First-principles data

formula, space group, method, result
GeI3Rb, P212121, r²SCAN+rVV10, elastic constant (C44) 9.6 GPa; elastic constant (C55) 11.5 GPa; elastic constant (C66) 14.8 GPa
C22H22Cl2CuN2O8S2, P-1, r²SCAN+rVV10, "electrons per atom (filled shells, C 2p) 2.9; band centre from the valence band top (filled shells, C 2p) -5.15 eV; electrons per atom (filled shells, O 2p) 4.7; band centre from the valence band top (filled shells, O 2p) -3.67 eV; electrons per atom (filled shells, S 3p) 3.9; band centre from the valence band top (filled shells, S 3p) -3.52 eV"